[r2SCAN meta-GGA] Zr8C4O3 (C2/m, no. 12), Cl_i (remark: with one O atom pushed out of its site, with the framework broken): binding energy of one added Cl atom = 0.25 eV
[r2SCAN meta-GGA] HfZr4N (C2/c), interstitial Cl: binding energy of one added Cl atom = 1.69 eV, volume that one added Cl atom takes up = 15.0 Å³, change of the cell's net moment with one Cl atom added = 0.00 μB
[r2SCAN meta-GGA] Ta5Rh (C2/m, no. 12), Cl_i: binding energy of one added Cl atom = -3.09 eV, volume that one added Cl atom takes up = 19.2 Å³, change of the cell's net moment with one Cl atom added = 0.00 μB
[r2SCAN+rVV10] Ag2CuSbTe4 (I-42m), interstitial Cl (remark: with the framework broken): binding energy of one added Cl atom = 0.50 eV
[r2SCAN meta-GGA] Sc2(CN2)3 (R-3c), interstitial Cl: binding energy of one added Cl atom = -1.02 eV, volume that one added Cl atom takes up = 8.8 Å³, change of the cell's net moment with one Cl atom added = 1 μB
[r2SCAN meta-GGA] Pd16B3 (C2/c, no. 15), Cl_i: binding energy of one added Cl atom = -2.63 eV, volume that one added Cl atom takes up = 24.6 Å³, change of the cell's net moment with one Cl atom added = 0.00 μB
[r2SCAN meta-GGA] Zr8N7 (C2/m, no. 12), Cl_i (remark: with one N atom pushed out of its site, with the framework broken): binding energy of one added Cl atom = -0.63 eV
[r2SCAN meta-GGA] delta-Ni2Si, Cl_i: binding energy of one added Cl atom = -5.51 eV, volume that one added Cl atom takes up = 26.0 Å³, change of the cell's net moment with one Cl atom added = 0.00 μB
[r2SCAN meta-GGA] Ca5Ni2Sb (I4/mcm, no. 140), Cl_i: binding energy of one added Cl atom = 3.47 eV, volume that one added Cl atom takes up = 12.9 Å³, change of the cell's net moment with one Cl atom added = 1.15 μB
[r2SCAN+rVV10] Sc3SbTe3 (I4132, no. 214), Cl_i: binding energy of one added Cl atom = -0.27 eV, volume that one added Cl atom takes up = 24.0 Å³, change of the cell's net moment with one Cl atom added = 0.00 μB
[r2SCAN meta-GGA] orthorhombic LaInO3, Cl_i (remark: with the framework broken): binding energy of one added Cl atom = -3.47 eV
[r2SCAN meta-GGA] GaSi3C3N (Pm, no. 6), Cl_i (remark: may include the filling of a band, with the framework broken): binding energy of one added Cl atom = -8.62 eV
[r2SCAN meta-GGA] Ti4Ga2AlGe5 (I-4m2, no. 119), Cl_i (remark: with the framework broken): binding energy of one added Cl atom = -2.57 eV
[r2SCAN meta-GGA] MgCu5 (R32, no. 155), Cl_i (remark: sensitive to the k-mesh, with the framework broken): binding energy of one added Cl atom = -1.78 eV
[r2SCAN meta-GGA] LaNi4Si (Cmmm, no. 65), Cl_i: binding energy of one added Cl atom = -1.76 eV, volume that one added Cl atom takes up = 13.9 Å³, change of the cell's net moment with one Cl atom added = 0.00 μB
[r2SCAN meta-GGA] MnFe4Si3 (Amm2, no. 38), Cl_i: binding energy of one added Cl atom = -2.94 eV, volume that one added Cl atom takes up = 11.5 Å³, change of the cell's net moment with one Cl atom added = -3.33 μB
[r2SCAN meta-GGA] Hf4N3 (R3m, no. 160), Cl_i: binding energy of one added Cl atom = -0.52 eV, volume that one added Cl atom takes up = 12.1 Å³, change of the cell's net moment with one Cl atom added = -8.01 μB
[r2SCAN meta-GGA] BaPtSi2 (Pmmn, no. 59), Cl_i: binding energy of one added Cl atom = 0.51 eV, volume that one added Cl atom takes up = 26.6 Å³, change of the cell's net moment with one Cl atom added = 0.00 μB
[r2SCAN meta-GGA] ZrAl4C4 (P-3m1, no. 164), Cl_i: binding energy of one added Cl atom = -3.76 eV, volume that one added Cl atom takes up = 22.3 Å³, change of the cell's net moment with one Cl atom added = 0.00 μB
[r2SCAN+rVV10] ordered CdSe0.25S0.75 (Pmn21, no. 31), Cl_i (remark: with the framework broken): binding energy of one added Cl atom = -0.73 eV
[r2SCAN meta-GGA] Ru7B3 (P63mc, no. 186), Cl_i: binding energy of one added Cl atom = -4.76 eV, volume that one added Cl atom takes up = 18.7 Å³, change of the cell's net moment with one Cl atom added = 0.00 μB
[r2SCAN meta-GGA] Y5ZrN6 (C2/m, no. 12), Cl_i (remark: with one N atom pushed out of its site, with the framework broken): binding energy of one added Cl atom = -2.91 eV
[r2SCAN meta-GGA] 211 MAX phase Zr2AlC, Cl_i (remark: with one Al atom pushed out of its site, with the framework broken): binding energy of one added Cl atom = 2.32 eV
[r2SCAN meta-GGA] Fe7Ni5 (Cmmm, no. 65), Cl_i: binding energy of one added Cl atom = -3.65 eV, volume that one added Cl atom takes up = 21.8 Å³, change of the cell's net moment with one Cl atom added = 0.12 μB
[r2SCAN meta-GGA] Ba3Nb16O23 (Cmmm), interstitial Cl (remark: with the framework broken): binding energy of one added Cl atom = -2.18 eV
[r2SCAN meta-GGA] Hf3GeN (Cmcm, no. 63), Cl_i (remark: with one N atom pushed out of its site, with the framework broken): binding energy of one added Cl atom = -3.07 eV
[r2SCAN meta-GGA] La3Ni2Cu3 (Cmcm, no. 63), Cl_i: binding energy of one added Cl atom = 2.55 eV, volume that one added Cl atom takes up = 17.4 Å³, change of the cell's net moment with one Cl atom added = 0.00 μB
[r2SCAN meta-GGA] EuNiIn5 (P4/mmm, no. 123), Cl_i: binding energy of one added Cl atom = -0.13 eV, volume that one added Cl atom takes up = 23.1 Å³, change of the cell's net moment with one Cl atom added = 0.00 μB
[r2SCAN meta-GGA] Mn2Fe(CN)6 (P-31m, no. 162), Cl_i: binding energy of one added Cl atom = -1.78 eV, volume that one added Cl atom takes up = 28.1 Å³, change of the cell's net moment with one Cl atom added = 1 μB
[r2SCAN meta-GGA] Sc3Ge2 (P4/mbm, no. 127), Cl_i: binding energy of one added Cl atom = 2.04 eV, volume that one added Cl atom takes up = 10.7 Å³, change of the cell's net moment with one Cl atom added = -0.92 μB
[r2SCAN meta-GGA] Hf3C2O (C2/m), interstitial Cl (remark: with one O atom pushed out of its site, with the framework broken): binding energy of one added Cl atom = -1.63 eV
[r2SCAN meta-GGA] C49 TiSi2 (Cmcm), interstitial Cl (remark: with the framework broken): binding energy of one added Cl atom = -5.57 eV